Calculated properties

orthorhombic TaNb5Mo6 in #71
functional: DFT (r2SCAN)
maximum first-shell bond length around tantalum: 2.791 Å

monoclinic tantalum ditelluride in #12, (100)-plane biaxial strain: -1.5%
functional: r2SCAN+D3(BJ)
maximum first-shell bond length around tantalum: 2.907 Å
perpendicular strain ε⊥ along the (100) normal: 1.488 %